DFT results

Task: estimate the PBEsol ΔSCF on r²SCAN+rVV10 geometries result for a surface Al atom (bonded to 9 Al, and to Co of the adsorbate; 0.2 Å above the adsorbate-free surface's top heavy atom; one of 3 alike) beside intact adsorbed CoCp(CO)2 on uncovered (111) face of aluminum (adsorbed at an areal density of 0.91/nm²) (remark: its lab check passed, but had no case like this; partly dissociated, with a bond stretched by over 18%).
Answer: Al 2p3/2 core-level binding energy (CLBE, Fermi-level reference, aligned to one measured peak) 72.67 eV and aluminum 2p3/2 core-electron binding energy shift (ΔCEBE) from the same level in the substrate 0.03 eV

Q: What does HSE06 ΔSCF on r²SCAN+rVV10 geometries give for a surface Al atom (bonded to 3 N, and to C of the adsorbate; 1.8 Å below the adsorbate-free surface's top heavy atom) beside intact adsorbed CO on AlN(0001), with three F for every four top Al atoms (coverage 1.00 per nm²) (remark: its lab check passed, but had no case like this; the slab has an unscreened polarization field; the slab's own field lowers the top's lines by roughly 0.55 eV against the substrate's; its calibration, in a metal, may not carry over; a bond of the surface opens)?
A: The Al 2p3/2 core-level binding energy (CLBE, from the surface's pre-adsorption vacuum level, aligned to one measured peak) is 80.55 eV.

Q: What does PBEsol ΔSCF on r²SCAN+rVV10 geometries give for a surface Al atom (bonded to 5 O, and to O of the adsorbate; 0.2 Å below the adsorbate-free surface's top heavy atom; Al-O 1.80 to 2.09 Å, Al-adsorbate O 1.85 Å) beside reacted acetylacetone (enol) (split into C5H7O2 (on Al) and H (on O)) on bare α-Al2O3 (1-102) substrate (adsorbed at an areal density of 0.82/nm²) (remark: its calibration, in a metal, may not carry over; other products may be lower)?
A: The Al 2p3/2 core-level binding energy (CLBE, from the surface's pre-adsorption vacuum level, aligned to one measured peak) is 78.88 eV.